Calculated properties

* Ba2Ti5O9 [Pmm2]: r²SCAN+U mean net atomic charge of Ba from Bader analysis 1.58 e, mean net atomic charge of Ti from Bader analysis 1.77 e, mean net atomic charge of O from Bader analysis -1.34 e
* tin monophosphide [P4/mmm, #123]: DFT (r2SCAN) density of electronic states at εF 0.24 per eV per atom
* PdF5 [C2/c, #15]: r²SCAN+rVV10 single-crystal elastic constant C46 0.4 GPa
* C5H6N4O3 [P21/c, #14]: r²SCAN + SOC valence-band spin splitting Δv 0.00 meV, spin-splitting coefficient αVB 0.00 eV Å, magnitude of the conduction-band spin splitting 0.00 meV, coefficient α of the linear-in-k spin splitting in the conduction band 0.00 eV Å
* antimony [Cmce, #64]: r²SCAN+rVV10 L* value 81, colour parameter a* -1, colour coordinate b* 0.00, chroma C* 1
* Cs2OsCl5F [I4mm, #107]: r²SCAN+rVV10 number of electrons in occupied 2p states per F atom 5.5, occupied F 2p band centre relative to the VBM -5.27 eV
* CsNbSBr4 [C2, #5]: r²SCAN+rVV10 energy separation ΔE to the next valence band 0.02 eV
* CaLaPd2 [Amm2, #38]: DFT (r2SCAN) modulus of rigidity 23.0 GPa, elastic modulus (E) 61.3 GPa, Poisson ratio (ν) 0.33, volumetric mass density 6.66 g/cm^3, B 61.1 GPa, Ranganathan–Ostoja-Starzewski anisotropy index 0.45